DFT results

tetragonal ZrNb4Mn5 (P4/mmm, #123), (110) surface, 6.5 Å film / PBEsol / mean distance to the nearest neighbour 2.566 Å / distance between the film's outermost nuclei 4.761 Å / shortest distance between two atoms 2.488 Å
monoclinic Ba3Ag2Sn2 (C2/m, #12), (010) surface, 7.4 Å film / r2SCAN / mean distance to the nearest neighbour 3.071 Å / distance between the film's outermost nuclei 5.012 Å / shortest distance between two atoms 2.805 Å
rhombohedral HgGa4P4Se (R3m, #160), (11-20) surface, 7.8 Å film / HSE06 / mean distance to the nearest neighbour 2.356 Å / distance between the film's outermost nuclei 6.918 Å / shortest distance between two atoms 2.322 Å
tetragonal LiAgMoO4 (I-4, #82), (100) surface, 12.6 Å film / HSE06 / mean distance to the nearest neighbour 1.857 Å / distance between the film's outermost nuclei 12.65 Å / shortest distance between two atoms 1.735 Å
orthorhombic MoCoGe (Pnma, #62), (001) surface, 10.4 Å film / r2SCAN / mean distance to the nearest neighbour 2.387 Å / distance between the film's outermost nuclei 9.419 Å / shortest distance between two atoms 2.277 Å
tetragonal Al2SiS (I-42d, #122), (110) surface, 3.9 Å film / HSE06 / mean distance to the nearest neighbour 2.320 Å / distance between the film's outermost nuclei 2.984 Å / shortest distance between two atoms 2.263 Å
β1-Ni3Si, (311) surface, 5.2 Å film / r2SCAN / mean distance to the nearest neighbour 2.305 Å / distance between the film's outermost nuclei 4.038 Å / shortest distance between two atoms 2.270 Å
cubic PbSe2 (Pa-3, #205), (110) surface, 10.1 Å film / PBEsol / mean distance to the nearest neighbour 2.581 Å / distance between the film's outermost nuclei 8.401 Å / shortest distance between two atoms 2.359 Å
cubic Ba2CaWO6, (110) surface, 8.9 Å film / HSE06 / mean distance to the nearest neighbour 2.113 Å / distance between the film's outermost nuclei 8.419 Å / shortest distance between two atoms 1.794 Å
tetragonal LaRhNiSnAs (P4/nmm, #129), (100) surface, 4.3 Å film / r2SCAN / mean distance to the nearest neighbour 2.515 Å / distance between the film's outermost nuclei 2.630 Å / shortest distance between two atoms 2.326 Å
trigonal Cr2PdTe6 (P-31m, #162), atomically thin sheet, 2 layers / r2SCAN+rVV10 / mean distance to the nearest neighbour 2.695 Å / height between the outermost atoms 9.113 Å / mean spacing of the layers 6.012 Å
rhombohedral AgInSe2 (R3m, #160), (11-20) surface, 6.5 Å film / r2SCAN / mean distance to the nearest neighbour 2.546 Å / distance between the film's outermost nuclei 5.098 Å / shortest distance between two atoms 2.485 Å